In the lab, CsPbBr3 (perovskite, Pnma) shows a = 5.874 Å (on the paper's own axes). In the lab, unstrained CsPbBr3 (orthorhombic, Pnma) shows a density of 4.87 g/cm³ (300 K). When orthorhombic CsPbBr3 (space group Pnma) (-2.4% uniaxial strain along [100]) is calculated with r2SCAN meta-GGA, the unit-cell edge length a is 9.615 Å, the unit cell dimension b is 4.655 Å, the unit cell dimension c is 17.05 Å, the density is 5.046 g/cm^3, the mean nearest-neighbour distance is 3.110 Å and the smallest first-neighbour distance of lead is 2.863 Å.

Experiment gives CuGaO2 (R-3m) a density of 6.034 g/cm³ (X-ray). When 2H delafossite CuGaO2 is calculated with r2SCAN meta-GGA, the unit-cell edge length a is 2.966 Å, the unit cell dimension c is 11.43 Å, the density is 6.302 g/cm^3, the mean nearest-neighbour distance is 1.884 Å and the closest interatomic contact involving copper is 1.850 Å.

Experiment gives unstrained Li2O (Fm-3m) a density of 2.012 g/cm³ (given as specific gravity). When tetragonal Li2O (space group #136) (-3.6% biaxial strain in the (110) plane) is calculated with r2SCAN meta-GGA, the unit-cell edge length a is 4.222 Å, the unit cell dimension c is 2.950 Å, the density is 1.889 g/cm^3, the mean nearest-neighbour distance is 1.838 Å, the smallest first-neighbour distance of oxygen is 1.815 Å and the longest O bond length in the first coordination shell is 1.903 Å.

When tetragonal Pt2AuAg3 (space group #123) (at 3 GPa) is calculated with r2SCAN meta-GGA, the unit-cell edge length a is 2.795 Å, the unit cell dimension c is 12.46 Å, the density is 15.53 g/cm^3, the mean nearest-neighbour distance is 2.795 Å and the avg. NN distance at the Ag site (12 neighbors) is 2.843 Å.